Computed values

DFT-HSE06 predicts that monoclinic W4ON5 (Cm) has a mean atomic volume of 11.0 Å^3/atom.
DFT-r2SCAN predicts that K3SrF5 (P21/c) has a mean atomic volume of 18.0 Å^3/atom.
DFT-r2SCAN predicts that Fe3Rh4In (I4/mmm) has a mean atomic volume of 14.2 Å^3/atom.
DFT-r2SCAN gives Mo3Fe (Pm-3n) a mean atomic volume of 14.8 Å^3/atom.
DFT-r2SCAN predicts that perovskite YGaO3 (Pnma) has a mean atomic volume of 11.0 Å^3/atom.
r2SCAN+rVV10 gives RhTaMoO7 (P21) a mean atomic volume of 11.3 Å^3/atom.
r2SCAN+U+rVV10 gives monoclinic TiCF7 (P2_1/c) a mean atomic volume of 12.1 Å^3/atom.
r2SCAN+rVV10 predicts that N2O5 (P63/mmc) has a mean atomic volume of 14.4 Å^3/atom.